DFT results

When LiRhSe₂ in P3̄m1, no. 164 is calculated with r2SCAN+rVV10, the hole conductivity effective mass (directional harmonic mean) is 0.783 m₀.
We ran PBEsol on LiAuH₂S₂ in Pm, no. 6 (at 9 GPa) and found that its density is 6.108 g/cm^3, its mean nearest-neighbor separation is 1.737 angstrom, its minimum first-shell distance around Li is 2.496 angstrom, its maximum first-shell bond length around lithium is 2.795 angstrom and its volumetric strain is -21.62 %.
When Ga₄Al₂AsSb₅ in C2, no. 5 ((001) plane strained biaxially by +0.5%) is calculated with HSE06, the conduction-band effective mass is 0.06 m₀.
We ran r2SCAN+rVV10 on C₁₀H₁₄FeN₄O₁₂ in P1̄, no. 2 (at 8 GPa) (remark: doubtful: two programs disagree under rVV10) and found that its net spin moment is 0.10 μB/atom.
When MgHg2Se3 in Cc is calculated with SevenNet-0 (machine-learned potential), the V/N is 29.6 Å³ per atom.
When Hf3TiCr2Si4 in Amm2 (+1% uniaxial strain along [100]) is calculated with r2SCAN+SOC, the mean density of states in a window of roughly ±0.2 eV centred on EF is 0.468 states/eV per atom.
We ran rigid-ion Morse (force field) on cubic CaSiO3 perovskite in Pm-3m (-1.5% uniaxial strain along [001]) and found that its ΔE vs. the undeformed cell is 1.006 meV per atom and its uniaxial normal stress (compression negative) is -2.241 GPa.
We ran HSE06+D3(BJ) on BaAs2Nb2O9 in I4/mmm and found that its strong-absorption edge at α = 10 × 10⁴ cm⁻¹ is 3.917 eV, its reflectance at 589 nm is 18.61 %, its n at 589 nm is 2.517, its extinction coefficient k at 589 nm is 0.000, its n at 193 nm is 2.067 and its extinction coefficient k at 193 nm is 1.860.
We ran LDA on InCuTiCl6 in P312 (+1.5% biaxial strain in the (0001) plane, other dimensions held) and found that its calculated minimum direct band gap is 0.592 eV.
When HfAgZn₂ in Fm3̄m, no. 225 is calculated with WC, the mean density of states in a window of roughly ±0.2 eV centred on EF is 0.464 states/eV per atom and the average band velocity magnitude at EF is 5.293 10⁵ m/s.
We ran SG4 on Zn₄Hg₃Se₃Te₄ in R3m, no. 160 ((0001) plane strained biaxially by -1%) and found that its V/N is 27.8 Å³ per atom.
We ran PBEsol on SrPdAs2O6 in R3m (remark: doubtful) and found that its average electronic part of the relative permittivity is 5.009 and its long-wavelength index of refraction (isotropic average) is 2.238.
When SiC₂N₄ in Pn3̄m, no. 224 is calculated with TASK, the strong-absorption edge at α = 10 × 10⁴ cm⁻¹ is 5.670 eV, the reflectance at 589 nm is 5.257 %, the n at 589 nm is 1.595, the extinction coefficient k at 589 nm is 0.000, the n at 193 nm is 1.921 and the extinction coefficient k at 193 nm is 1.513.
When TiNb₃CN₃ in R3m, no. 160 ((101̄0) plane strained biaxially by -1.5%) is calculated with MVS, the mean density of states in a window of roughly ±0.2 eV centred on EF is 0.335 states/eV per atom.
We ran PBEsol on PbMoF₆ in Fm3̄m, no. 225 and found that its net spin moment is 0.25 μB/atom.
When Ba3PtO4 in R-3c is calculated with PBEsol, the mean density of states in a window of roughly ±0.4 eV centred on EF is 0.671 states/eV per atom.
We ran PBEsol on In4ZnS3 in P2/c and found that its V/N is 21.7 Å³ per atom.
We ran r2SCAN on A15 V₃Pt ((001) plane strained biaxially by +2%) and found that its density is 10.24 g/cm^3, its mean nearest-neighbor separation is 2.467 angstrom, its minimum first-shell distance around Pt is 2.667 angstrom, its maximum first-shell bond length around platinum is 2.725 angstrom and its perpendicular strain ε⊥ along the (001) normal is -1.213 %.
When Pb₃SeTe₂ in Cmmm, no. 65 (at 8 GPa) is calculated with TASK, the mean density of states in a window of roughly ±0.2 eV centred on EF is 0.383 states/eV per atom.
We ran SevenNet-0 (machine-learned potential) on CaYSeS in R3m and found that its Hill shear modulus is 32.68 GPa, its aggregate Young's modulus Y (VRH) is 84.29 GPa, its elastic stiffness constant C11 is 110.1 GPa, its elastic stiffness constant C12 is 42.53 GPa, its elastic stiffness constant C13 is 51.24 GPa and its elastic stiffness constant C33 is 92.02 GPa.
We ran r2SCAN on NbMoCo6 in P4/mmm and found that its mean density of states in a window of roughly ±0.2 eV centred on EF is 0.870 states/eV per atom, its electron spin polarization in an energy window around EF is -53.98 %, its Hill shear modulus is 98.64 GPa, its aggregate Young's modulus Y (VRH) is 257.3 GPa, its elastic stiffness constant C11 is 279.4 GPa and its elastic stiffness constant C12 is 179.9 GPa.
When FeIr₂Zn in R3̄m, no. 166 (uudd state) is calculated with AM05, the net spin moment is 0.00 μB/atom.
When Sc₃Co₂Al₄ in P6̄, no. 174 (ferromagnetic) is calculated with MS0, the V/N is 16.6 Å³ per atom.
We ran OFR2 on Co₄PdRu₃ in P6̄m2, no. 187 (remark: not the ground state) and found that its net spin moment is 0.85 μB/atom.
We ran r2SCAN-L on C2H12F6N6Ti in C2/m (remark: doubtful) and found that its hole conductivity effective mass (directional harmonic mean) is 2.497 m₀.
When Li4Sr4Bi3Sb in I4mm (+0.75% uniaxial strain along [100]) is calculated with evGW0@r2SCAN, the calculated minimum direct band gap is 1.396 eV.
When CaCuFeGe₂ in I4̄m2, no. 119 (+2.4% (001) biaxial strain, out-of-plane dimension fixed) is calculated with MN15-L (remark: not the ground state), the net spin moment is 0.62 μB/atom.
When C10H24P2O4 in C2/m is calculated with r2SCAN+D3(BJ), the b is 8.569 angstrom, the density is 1.210 g/cm^3, the mean nearest-neighbor separation is 1.204 angstrom, the cell angle beta (conventional cell) is 118.6 °, the minimum first-shell distance around H is 1.090 angstrom and the maximum first-shell bond length around hydrogen is 1.432 angstrom.
When SnSi₇C₂Ge₆ in R3m, no. 160 ((0001) plane strained biaxially by +0.8%) is calculated with BEEF-vdW, the calculated band gap is 0.00 eV.
We ran PBEsol on CaFeOSe in P2₁, no. 4 and found that its V/N is 18.1 Å³ per atom.
We ran r2SCAN on SbAl4PAs4 in Imm2 (at 2 GPa) and found that its maximum first-shell bond length around antimony is 2.785 angstrom and its volumetric strain is -2.791 %.
When FePtNi₃ in Imm2, no. 44 is calculated with PBEsol+DMFT, the largest lasting magnetic moment of any d shell in the paramagnetic regime is 2.499 μB and the largest instantaneous d-shell magnetic moment is 2.751 μB.